DFT results

[r2SCAN molecular dynamics] HfO2, recoiling O atom, monoclinic baddeleyite structure, axes a < b < c, β = 99°, bonded to 4 Hf, 192-atom cell at 0 K, kicked along [1 0.58 -0.25], 31° from pointing at a bonded neighbour, on a line that passes 1.0 Å from the O atom 2.8 Å ahead: max. KE of any other atom (E_PKA = 11.9 eV) = 1.0 eV, max. KE of any other atom (E_PKA = 17.2 eV) = 1.8 eV, max. KE of any other atom (E_PKA = 20.6 eV) = 2.1 eV, max. KE of any other atom (E_PKA = 24.8 eV) = 3.9 eV, max. KE of any other atom (E_PKA = 29.7 eV) = 2.1 eV, max. KE of any other atom (E_PKA = 32.6 eV) = 2.2 eV
[HSE] β-Ga2O3 (C2/m, No. 12), Mg–Zn defect pair (Mg_{Ga}–Zn_{Ga}), lowest-energy structure taken separately for each charge (remark: the supercell may bias an open shell's anisotropy; not checked against measurements): strain derivative of the defect formation energy, dE_f/dε, for biaxial tension in the (001) plane, q = -1, EF at the VBM = -139 meV/%, strain coefficient of the formation energy for uniaxial stress along [100], tension positive, charge state q = -1, EF = VBM = -51 meV/%
[r²SCAN] BP (F-43m) with Be on 1.56% of the B sites (6.7×10²⁰ cm⁻³), periodic array of neutral dopants, at the undoped r2SCAN lattice, no spin-orbit coupling (remark: not checked against measurements): doping-induced valence band edge shift (aligned at the host cores) = 0.105 eV, VBM spectral weight = 94 %, atom-projected weight of Be at the valence band edge EV = 2.2 %, host-core-aligned shift of the conduction band minimum (CBM) with doping = 0.044 eV, CBM spectral weight = 99 %, projection of the CBM state onto Be = 0.4 %
[r2SCAN-D4/SMD//B3LYP-D4 with no outer waters] reaction [Mo(OH)4(H2O)2] + C4H6O6 ⇌ [Mo(C4H3O6)(OH)(H2O)2] + 3 H2O in aqueous solution, ligand, in any protonation state: L-tartrate (remark: not checked against measurements, and ωB97M-V/SMD's mean absolute error on binding constants is 9.3 log units): log K at 25 °C = 12.1
[r²SCAN] a-Ga-Zn-O (cation ratio Ga:Zn = 1:2), O atom (bonded to 1 Ga and 2 Zn; 3.53 Å from the defect) at interstitial H (charge -1; as a hydroxyl; nearest metals Ga at 2.4 Å, Zn at 2.5 Å, Zn at 2.5 Å, Zn at 2.7 Å and Zn at 2.7 Å) (remark: not checked against measurements; a learned potential made the glass; metals trap two of the electrons, and in HSE06 such forms are almost never as stable as charge +1; includes a lasting rearrangement of the glass; without the cell's charged background, about 0.2 eV higher per unit of positive charge; with the core hole its sign may differ): O 1s binding energy shift in the initial-state approximation, relative to the O mean in the pristine film = -0.62 eV, initial-state ΔBE(O 1s) vs. the same atom without the defect = 0.00 eV
[r2SCAN+rVV10] unsupported 6-cation-layer ZrO2 (-111) slab cleaved from the monoclinic P21/c phase, bare, doped with 2 N for O and 1 O vacancy per 44 Å² cell, dopants in the second cation layer (remark: not checked against measurements; includes a move of the O vacancy to the surface): closest N···N contact distance = 3.36 angstrom, minimum distance between N and the oxygen vacancy = 3.00 angstrom, avg. bond-vector change (far from dopants) = 0.05 angstrom
[ωB97M-V//ωB97X-D3(BJ)] the gas-phase abstraction Ti(CH3CH(CH3)O)4 + H → Ti(CH3CH(CH2)O)(CH3CH(CH3)O)3 + H2 (remark: this method missed its lab check on activation energies): enthalpy of activation at 298 K (doublet pathway, from separated reactants) = 39.1 kJ/mol
[rev-vdW-DF2] CH2_ads on rhodium (100) (remark: this method missed its lab check): reaction energy of formation from gaseous CH4 and gaseous H2 = 0.55 eV